First-principles data

Calculations on the reaction Si-C + CH3OH → Si-OCH3 + H-C of one molecule with one Si-C bond in hydrogenated amorphous silicon carbonitride (SiCN:H) with 39% H (modelled as Si36N22C28H54) (at one 1.89 Å bond picked as typical, with the attacked Si bonded to 3 N and 1 C, and the leaving C to 2 H and 2 Si at angles of 107°, 110° and 115° to the bond) with r2SCAN+rVV10 (remark: the glass is a bond-switching model) yield a calculated Eg(Γ) before the molecule arrives of 3.89 eV, a calculated Γ-point band gap of the supercell in the pre-reaction complex of 3.94 eV, a calculated supercell bandgap at the Γ point in the transition state of 3.85 eV and a calculated cell bandgap at the Γ point after the reaction of 3.87 eV.

Calculations on the reaction Ga-O + HF → Ga-F + H-O of one molecule with one Ga-O bond in a-InGaZnO4 (at one 1.84 Å bond picked for a low transition state, with the attacked Ga bonded to 4 O, and the leaving O to 3 Ga at angles of 114° and 152° to the bond) with PBE0-D3(BJ) on r2SCAN+rVV10 geometries (remark: a learned potential made the glass; the molecule falls apart with no barrier; the attacked bond doesn't fully break) yield a calculated cell bandgap at the Γ point after the reaction of 3.37 eV.

Calculations on the reaction Si-O + HBr → Si-Br + H-O of one molecule with one Si-O bond in OSG (SiCOH) with two methyl groups per three Si atoms (modeled as Si27C18O45H54) (at one 1.61 Å bond picked as typical, with the attacked Si bonded to 4 O, and the leaving O to 2 Si at an angle of 145° to the bond) with PBE0-D3(BJ) on r2SCAN+rVV10 geometries (remark: the glass is a bond-switching model) yield a calculated Eg(Γ) before the molecule arrives of 7.88 eV, a calculated Γ-point band gap of the supercell in the pre-reaction complex of 7.69 eV, a calculated supercell bandgap at the Γ point in the transition state of 7.26 eV and a calculated cell bandgap at the Γ point after the reaction of 7.79 eV.

With PBE0-D3(BJ) on r2SCAN+rVV10 geometries, we obtain for the reaction Hf-O + HBr → Hf-Br + H-O of one molecule with one Hf-O bond in a-HfO2 (at one 2.12 Å bond picked as typical, with the attacked Hf bonded to 6 O, and the leaving O to 4 Hf at angles of 89°, 102° and 137° to the bond) (remark: a learned potential made the glass) a calculated Eg(Γ) before the molecule arrives of 6.33 eV.

With PBE0-D3(BJ) on r2SCAN+rVV10 geometries, we obtain for the reaction Ta-N + HF → Ta-F + H-N of one molecule with one Ta-N bond in amorphous Ta3N5 (at one 1.96 Å bond picked for a low transition state, with the attacked Ta bonded to 5 N, and the leaving N to 3 Ta at angles of 98° and 151° to the bond) (remark: a learned potential made the glass) a calculated Eg(Γ) before the molecule arrives of 3.05 eV.

With PBE0-D3(BJ) on r2SCAN+rVV10 geometries, we obtain for the reaction Si-Si + NH3 → Si-NH2 + H-Si of one molecule with one Si-Si bond in a-Si:H with 10 at.% H (H12Si108 model) (at one 2.45 Å bond picked for a low product, with the attacked Si bonded to 1 H and 3 Si, and the leaving Si to 4 Si at angles of 109°, 119° and 122° to the bond) (remark: a learned potential made the glass) a calculated Eg(Γ) before the molecule arrives of 2.33 eV, a calculated Γ-point band gap of the supercell in the pre-reaction complex of 2.19 eV and a calculated cell bandgap at the Γ point after the reaction of 2.33 eV.

With PBE0-D3(BJ) on r2SCAN+rVV10 geometries, we obtain for the reaction B-N + HF → B-F + H-N of one molecule with one B-N bond in sp²-bonded amorphous phase of BN (at one 1.51 Å bond picked for a low product, with the attacked B bonded to 3 N, and the leaving N to 3 B at angles of 105° and 135° to the bond) (remark: the glass is a bond-switching model; the molecule splits at another bond first) a calculated cell bandgap at the Γ point after the reaction of 4.37 eV.

Calculations on the reaction Si-O + HF → Si-F + H-O of one molecule with one Si-O bond in a-SiOₓ (x = 1.75, Si40O70 model) (at one 1.62 Å bond picked as typical, with the attacked Si bonded to 4 O, and the leaving O to 2 Si at an angle of 135° to the bond) with PBE0-D3(BJ) on r2SCAN+rVV10 geometries (remark: the glass is a bond-switching model; the attacked bond doesn't fully break; a higher saddle may lie on the way) yield a calculated supercell bandgap at the Γ point in the transition state of 6.75 eV.

Calculations on the reaction Mg-O + H2O → Mg-OH + H-O of one molecule with one Mg-O bond in a-MgSiO3 (at one 1.91 Å bond picked for a low transition state, with the attacked Mg bonded to 5 O, and the leaving O to 1 Si and 2 Mg at angles of 88° and 170° to the bond) with PBE0-D3(BJ) on r2SCAN+rVV10 geometries (remark: a learned potential made the glass) yield a calculated Eg(Γ) before the molecule arrives of 6.18 eV and a calculated Γ-point band gap of the supercell in the pre-reaction complex of 6.38 eV.

Calculations on the reaction Hf-O + H2O → Hf-OH + H-O of one molecule with one Hf-O bond in a-HfSiO4 (at one 2.07 Å bond picked as typical, with the attacked Hf bonded to 6 O, and the leaving O to 3 Hf at angles of 98° and 138° to the bond) with PBE0-D3(BJ) on r2SCAN+rVV10 geometries (remark: a learned potential made the glass; the attacked bond doesn't fully break) yield a calculated supercell bandgap at the Γ point in the transition state of 6.50 eV and a calculated cell bandgap at the Γ point after the reaction of 6.38 eV.

Calculations on the reaction Si-OH + HF → Si-F + H2O of one molecule with one Si-OH bond in SiO2 glass with six Si atoms per OH group (represented by Si36O75H6) (at one 1.61 Å bond picked as typical, with the attacked Si bonded to 4 O, and the leaving O to 1 H and 1 Si at an angle of 119° to the bond) with PBE0-D3(BJ) on r2SCAN+rVV10 geometries (remark: the glass is a bond-switching model; a higher saddle may lie on the way) yield a calculated supercell bandgap at the Γ point in the transition state of 8.06 eV.

Calculations on the reaction Ti-O + HF → Ti-F + H-O of one molecule with one Ti-O bond in a-TiO2 (at one 1.78 Å bond picked for a low transition state, with the attacked Ti bonded to 5 O, and the leaving O to 2 Ti at an angle of 131° to the bond) with PBE0-D3(BJ) on r2SCAN+rVV10 geometries (remark: a learned potential made the glass; the attacked bond doesn't fully break) yield a calculated supercell bandgap at the Γ point in the transition state of 4.96 eV and a calculated cell bandgap at the Γ point after the reaction of 4.90 eV.

With PBE0-D3(BJ) on r2SCAN+rVV10 geometries, we obtain for the reaction Hf-N + HF → Hf-F + H-N of one molecule with one Hf-N bond in a-Hf2Si2O5N2 (at one 2.22 Å bond picked as typical, with the attacked Hf bonded to 3 O and 4 N, and the leaving N to 4 Hf at angles of 94°, 112° and 113° to the bond) (remark: a learned potential made the glass) a calculated Eg(Γ) before the molecule arrives of 4.85 eV.

Calculations on the reaction Al-N + H2O → Al-OH + H-N of one molecule with one Al-N bond in amorphous Al3O3N (at one 1.88 Å bond picked for a low product, with the attacked Al bonded to 4 O and 1 N, and the leaving N to 4 Al at angles of 89°, 109° and 110° to the bond) with PBE0-D3(BJ) on r2SCAN+rVV10 geometries (remark: a learned potential made the glass; the molecule splits at another bond first; the attacked bond doesn't fully break) yield a calculated cell bandgap at the Γ point after the reaction of 5.58 eV.

With PBE0-D3(BJ) on r2SCAN+rVV10 geometries, we obtain for the reaction Si-H + CH3OH → Si-OCH3 + H2 of one molecule with one Si-H bond in amorphous Si44N62H26 (a model of SiN:H at 20 at.% H concentration) (at one 1.47 Å bond picked as typical, with the attacked Si bonded to H at 1.47, N at 1.70, N at 1.73 and N at 1.78 Å, and the leaving H to 1 Si) (remark: the glass is a bond-switching model) a calculated Eg(Γ) before the molecule arrives of 6.01 eV, a calculated Γ-point band gap of the supercell in the pre-reaction complex of 5.98 eV, a calculated supercell bandgap at the Γ point in the transition state of 5.90 eV and a calculated cell bandgap at the Γ point after the reaction of 6.01 eV.

With PBE0-D3(BJ) on r2SCAN+rVV10 geometries, we obtain for the reaction Si-O + HCl → Si-Cl + H-O of one molecule with one Si-O bond in amorphous organosilica (SiCOH) with a quarter of its siloxane linkages replaced by Si-CH2-Si (represented by Si32C16O48H32) (at one 1.63 Å bond picked for a low transition state, with the attacked Si bonded to 3 O and 1 C, and the leaving O to 2 Si at an angle of 130° to the bond) (remark: the glass is a bond-switching model; the attacked bond doesn't fully break) a calculated supercell bandgap at the Γ point in the transition state of 7.02 eV and a calculated cell bandgap at the Γ point after the reaction of 7.02 eV.

Calculations on the reaction Al-O + HF → Al-F + H-O of one molecule with one Al-O bond in a-Al2SiO5 (at one 1.8 Å bond picked as typical, with the attacked Al bonded to 4 O, and the leaving O to 3 Al at angles of 123° and 127° to the bond) with r2SCAN+rVV10 (remark: a learned potential made the glass) yield a calculated Eg(Γ) before the molecule arrives of 4.51 eV.

Calculations on the reaction Si-O + HF → Si-F + H-O of one molecule with one Si-O bond in phosphosilicate glass (PSG) with P:Si = 1:8 (Si32P4O74 model) (at one 1.62 Å bond picked as typical, with the attacked Si bonded to 4 O, and the leaving O to 2 Si at an angle of 148° to the bond) with PBE0-D3(BJ) on r2SCAN+rVV10 geometries (remark: the glass is a bond-switching model) yield a calculated Eg(Γ) before the molecule arrives of 7.79 eV, a calculated Γ-point band gap of the supercell in the pre-reaction complex of 7.78 eV, a calculated supercell bandgap at the Γ point in the transition state of 7.75 eV and a calculated cell bandgap at the Γ point after the reaction of 7.76 eV.

Calculations on the reaction Si-N + NH3 → Si-NH2 + H-N of one molecule with one Si-N bond in amorphous silicon nitride with excess silicon and 13 at.% incorporated H (SiN:H, simulated as Si52N56H16) (at one 1.75 Å bond picked as typical, with the attacked Si bonded to 4 N, and the leaving N to 3 Si at angles of 118° and 127° to the bond) with PBE0-D3(BJ) on r2SCAN+rVV10 geometries (remark: the glass is a bond-switching model; the attacked bond doesn't fully break) yield a calculated cell bandgap at the Γ point after the reaction of 4.05 eV.

With PBE0-D3(BJ) on r2SCAN+rVV10 geometries, we obtain for the reaction Si-O + HF → Si-F + H-O of one molecule with one Si-O bond in borosilicate glass with four B to 15 Si (modelled as Si30B8O72) (at one 1.62 Å bond picked for a low transition state, with the attacked Si bonded to 4 O, and the leaving O to 2 Si at an angle of 130° to the bond) (remark: the glass is a bond-switching model; the attacked bond doesn't fully break) a calculated supercell bandgap at the Γ point in the transition state of 8.25 eV and a calculated cell bandgap at the Γ point after the reaction of 8.12 eV.

With r2SCAN+rVV10, we obtain for the reaction Si-O + HCl → Si-Cl + H-O of one molecule with one Si-O bond in a-Si2N2O (at one 1.64 Å bond picked as typical, with the attacked Si bonded to 1 O and 3 N, and the leaving O to 2 Si at an angle of 126° to the bond) (remark: a learned potential made the glass) a calculated Eg(Γ) before the molecule arrives of 4.11 eV, a calculated Γ-point band gap of the supercell in the pre-reaction complex of 4.16 eV, a calculated supercell bandgap at the Γ point in the transition state of 4.07 eV and a calculated cell bandgap at the Γ point after the reaction of 4.22 eV.

Calculations on the reaction In-O + HF → In-F + H-O of one molecule with one In-O bond in a-In2O3 (at one 2.08 Å bond picked for a low transition state, with the attacked In bonded to 5 O, and the leaving O to 3 In at angles of 118° and 119° to the bond) with r2SCAN+rVV10 (remark: a learned potential made the glass) yield a calculated Eg(Γ) before the molecule arrives of 1.03 eV.

Calculations on the reaction Si-O + H2O → Si-OH + H-O of one molecule with one Si-O bond in amorphous SiOCN with 11% H (modelled as Si40O40N18C10H14) (at one 1.63 Å bond picked as typical, with the attacked Si bonded to 2 O, 1 N and 1 C, and the leaving O to 2 Si at an angle of 126° to the bond) with PBE0-D3(BJ) on r2SCAN+rVV10 geometries (remark: the glass is a bond-switching model) yield a calculated Eg(Γ) before the molecule arrives of 6.46 eV and a calculated Γ-point band gap of the supercell in the pre-reaction complex of 6.50 eV.

With PBE0-D3(BJ) on r2SCAN+rVV10 geometries, we obtain for the reaction Al-N + H2 → Al-H + H-N of one molecule with one Al-N bond in amorphous AlN (at one 2.06 Å bond picked as typical, with the attacked Al bonded to 4 N, and the leaving N to 5 Al at angles of 90°, 96°, 110° and 154° to the bond) (remark: a learned potential made the glass; the molecule falls apart with no barrier) a calculated cell bandgap at the Γ point after the reaction of 4.41 eV.

With PBE0-D3(BJ) on r2SCAN+rVV10 geometries, we obtain for the reaction Si-H + NH3 → Si-NH2 + H2 of one molecule with one Si-H bond in hydrogenated a-SiCN containing 21 atom % H (Si46N32C26H28 supercell) (at one 1.49 Å bond picked as typical, with the attacked Si bonded to 1 H, 1 N and 2 C, and the leaving H to 1 Si) (remark: the glass is a bond-switching model; this glass's gap and easiest reactions may be those of defects) a calculated Eg(Γ) before the molecule arrives of 4.64 eV, a calculated Γ-point band gap of the supercell in the pre-reaction complex of 4.69 eV and a calculated cell bandgap at the Γ point after the reaction of 4.75 eV.

With PBE0-D3(BJ) on r2SCAN+rVV10 geometries, we obtain for the reaction Si-O + HBr → Si-Br + H-O of one molecule with one Si-O bond in a-SiO2 (at one 1.6 Å bond picked as typical, with the attacked Si bonded to 4 O, and the leaving O to 2 Si at an angle of 165° to the bond) (remark: a learned potential made the glass; the attacked bond doesn't fully break) a calculated supercell bandgap at the Γ point in the transition state of 5.67 eV and a calculated cell bandgap at the Γ point after the reaction of 6.27 eV.

With PBE0-D3(BJ) on r2SCAN+rVV10 geometries, we obtain for the reaction Sc-O + H2O → Sc-OH + H-O of one molecule with one Sc-O bond in a-Sc2O3 (at one 2.02 Å bond picked for a low transition state, with the attacked Sc bonded to 6 O, and the leaving O to 3 Sc at angles of 98° and 123° to the bond) (remark: a learned potential made the glass) a calculated Eg(Γ) before the molecule arrives of 6.41 eV and a calculated Γ-point band gap of the supercell in the pre-reaction complex of 6.29 eV.

Calculations on the reaction Mg-O + H2O → Mg-OH + H-O of one molecule with one Mg-O bond in a-MgAl2O4 (at one 1.97 Å bond picked for a low transition state, with the attacked Mg bonded to 5 O, and the leaving O to 1 Al and 2 Mg at angles of 94° and 137° to the bond) with r2SCAN+rVV10 (remark: a learned potential made the glass; the molecule falls apart with no barrier; the attacked bond doesn't fully break) yield a calculated cell bandgap at the Γ point after the reaction of 4.00 eV.

With PBE0-D3(BJ) on r2SCAN+rVV10 geometries, we obtain for the reaction Si-O + HF → Si-F + H-O of one molecule with one Si-O bond in organosilicate glass (SiCOH) with CH3/Si = 1 (Si22C22O33H66 model) (at one 1.63 Å bond picked for a low transition state, with the attacked Si bonded to 3 O and 1 C, and the leaving O to 2 Si at an angle of 132° to the bond) (remark: the glass is a bond-switching model) a calculated Eg(Γ) before the molecule arrives of 7.60 eV, a calculated Γ-point band gap of the supercell in the pre-reaction complex of 7.60 eV and a calculated cell bandgap at the Γ point after the reaction of 7.64 eV.

With PBE0-D3(BJ) on r2SCAN+rVV10 geometries, we obtain for the reaction Al-O + H2S → Al-SH + H-O of one molecule with one Al-O bond in a-Al2O3 (at one 1.77 Å bond picked as typical, with the attacked Al bonded to 5 O, and the leaving O to 3 Al at angles of 127° and 130° to the bond) (remark: a learned potential made the glass) a calculated Eg(Γ) before the molecule arrives of 6.29 eV.

Calculations on the reaction Zr-O + H2O → Zr-OH + H-O of one molecule with one Zr-O bond in a-ZrO2 (at one 2.02 Å bond picked as typical, with the attacked Zr bonded to 7 O, and the leaving O to 3 Zr at angles of 107° and 145° to the bond) with PBE0-D3(BJ) on r2SCAN+rVV10 geometries (remark: a learned potential made the glass) yield a calculated Eg(Γ) before the molecule arrives of 5.95 eV and a calculated Γ-point band gap of the supercell in the pre-reaction complex of 5.91 eV.

Calculations on the reaction B-O + H2 → B-H + H-O of one molecule with one B-O bond in amorphous Si28B6P4O75 (BPSG, 3 B : 2 P : 14 Si) (at one 1.37 Å bond picked for a low transition state, with the attacked B bonded to 3 O, and the leaving O to 1 B and 1 Si at an angle of 129° to the bond) with PBE0-D3(BJ) on r2SCAN+rVV10 geometries (remark: the glass is a bond-switching model; the highest of 2 saddles) yield a calculated supercell bandgap at the Γ point in the transition state of 7.68 eV.